| Compound | System | Theory | Remark | Result |
|---|---|---|---|---|
| gas-phase reaction Hf(CH3)2Cp2 + Si(OH)(NH2)3 → Hf(OSi(NH2)3)(CH3)2Cp + CpH | second reactant: a molecular model of a silanol on nitride; surface modeled: silicon nitride | PBE0-D3(BJ)//ωB97X-D3(BJ) | not checked against measurements; the new group bends back onto the metal, which a surface may not allow | enthalpy of reaction at 298 K -4.9 kJ/mol |
| bimolecular gas-phase exchange AlH(CH3)2 + SiCl(CH3)3 → AlH(CH3)Cl + Si(CH3)4 | - | PBE0-D3(BJ)//ωB97X-D3(BJ) | not checked against measurements | enthalpy of reaction at 298 K -55.0 kJ/mol |
| gas-phase protolysis TiH(CH3)Cp2 + H2 → TiH2Cp2 + CH4 | - | r²SCAN-D4//ωB97X-D3(BJ) | the same calculation in ωB97M-V missed its lab check on transition metals' reaction enthalpies | enthalpy of reaction at 298 K -37.3 kJ/mol |
| gas-phase ligand exchange Co(tmeda)Cl2 + Al(C2H5)3 → Co(tmeda)(C2H5)Cl + Al(C2H5)2Cl | tmeda: tetramethylethylenediamine | r²SCAN-D4//ωB97X-D3(BJ) | not checked against measurements | enthalpy of reaction at 298 K 17.0 kJ/mol |
| the gas-phase ligand exchange Co(CH2CHCH2)(CO)3 + BCl3 → CoCl(CO)3 + BCl2CH2CHCH2 | - | PBE0-D3(BJ)//ωB97X-D3(BJ) | not checked against measurements | enthalpy of reaction at 298 K -3.6 kJ/mol |
| gas-phase addition MoO2(acac)2 + Si2H6 → Mo(SiH3O)2(acac)2 | acac: acetylacetonate | ωB97M-V//ωB97X-D3(BJ) | not checked against measurements | enthalpy of reaction at 298 K -262.7 kJ/mol; reaction free energy ΔG at 100 °C and 1 bar -206.6 kJ/mol; reaction free energy ΔG at 200 °C and 1 bar -189.9 kJ/mol; reaction free energy ΔG at 300 °C and 1 bar -173.1 kJ/mol; reaction free energy ΔG at 400 °C and 1 bar -156.2 kJ/mol |
| gas-phase ligand exchange CoCp2 + Al(CH3)3 → Co(CH3)Cp + Al(CH3)2Cp | - | r²SCAN-D4//ωB97X-D3(BJ) | not checked against measurements | enthalpy of reaction at 298 K 141.5 kJ/mol |
| the gas-phase ligand exchange RuOF4 + Al(C2H5)3 → RuO(C2H5)F3 + Al(C2H5)2F | - | ωB97M-V//ωB97X-D3(BJ) | not checked against measurements | enthalpy of reaction at 298 K -269.9 kJ/mol; reaction free energy ΔG at 100 °C and 1 bar -275.1 kJ/mol; reaction free energy ΔG at 200 °C and 1 bar -277.0 kJ/mol; reaction free energy ΔG at 300 °C and 1 bar -278.9 kJ/mol; reaction free energy ΔG at 400 °C and 1 bar -280.8 kJ/mol |
| bimolecular gas-phase exchange SiHI2CH2CH3 + Zn(C2H5)2 → SiI2(CH2CH3)2 + ZnH(C2H5) | - | r²SCAN-D4//ωB97X-D3(BJ) | not checked against measurements | enthalpy of reaction at 298 K -40.7 kJ/mol |
| gas-phase oxidative addition of Si2H6 to IrH(CO)3 to form IrH(SiH3)2(CO)3 | - | PBE0-D3(BJ)//ωB97X-D3(BJ) | the same calculation in ωB97M-V missed its lab check on transition metals' reaction enthalpies | enthalpy of reaction at 298 K -150.7 kJ/mol |
| gas-phase oxidative addition of H2S to Ru(CO)3 to form RuH(SH)(CO)3 | - | PBE0-D3(BJ)//ωB97X-D3(BJ) | the same calculation in ωB97M-V missed its lab check on transition metals' reaction enthalpies | enthalpy of reaction at 298 K -194.0 kJ/mol |
| gas-phase oxidative addition Ru(CH3)Cp(CO) + H2O → RuH(CH3)Cp(OH)(CO) | - | ωB97M-V//ωB97X-D3(BJ) | this method missed its lab check on transition metals' reaction enthalpies; the path may end in a higher isomer of the product | enthalpy of reaction at 298 K 13.7 kJ/mol; reaction free energy ΔG at 100 °C and 1 bar 73.4 kJ/mol; reaction free energy ΔG at 200 °C and 1 bar 89.4 kJ/mol; reaction free energy ΔG at 300 °C and 1 bar 105.1 kJ/mol; reaction free energy ΔG at 400 °C and 1 bar 120.7 kJ/mol |
| the gas-phase protolysis ZrF4 + (CH3)2NNH2 → Zr(CH3N(CH3)NH)F3 + HF | - | PBE0-D3(BJ)//ωB97X-D3(BJ) | the same calculation in ωB97M-V missed its lab check on transition metals' reaction enthalpies | enthalpy of reaction at 298 K 49.0 kJ/mol |
| the gas-phase protolysis Ir(Me-amd)(CO)2 + HCl → IrCl(CO)2 + HMe-amd | HMe-amd: N,N'-dimethylacetamidine, Me-amd: N,N'-dimethylacetamidinate | ωB97M-V//ωB97X-D3(BJ) | this method missed its lab check on transition metals' reaction enthalpies | enthalpy of reaction at 298 K 67.3 kJ/mol; reaction free energy ΔG at 100 °C and 1 bar 50.0 kJ/mol; reaction free energy ΔG at 200 °C and 1 bar 44.3 kJ/mol; reaction free energy ΔG at 300 °C and 1 bar 38.5 kJ/mol; reaction free energy ΔG at 400 °C and 1 bar 32.6 kJ/mol |
| the gas-phase oxidative addition Ir(Me-amd)(CO) + CH3OH → IrH(Me-amd)(CH3O)(CO) | Me-amd: N,N'-dimethylacetamidinate | r²SCAN-D4//ωB97X-D3(BJ) | the same calculation in ωB97M-V missed its lab check on transition metals' reaction enthalpies | enthalpy of reaction at 298 K -152.3 kJ/mol |
| B(CH3)(NH2)2 + NH3 → B(NH2)3 + CH4 (gas-phase protonolysis) | - | PW6B95-D3(BJ)//ωB97X-D3(BJ) | - | enthalpy of reaction at 298 K -75.1 kJ/mol |